Calculated properties

With PET-OMat-S+D3(BJ) (machine-learned potential), we obtain for HfSn₂SSe₅ [P3m1] a lowest Γ-point phonon frequency excluding acoustic modes (imaginary reported as negative) of 17.38 cm-1. Calculations on Cr₆FeNi₅ [Immm] with PET-OMat-S (machine-learned potential) yield a lowest Γ-point phonon frequency excluding acoustic modes (imaginary reported as negative) of -58.40 cm-1.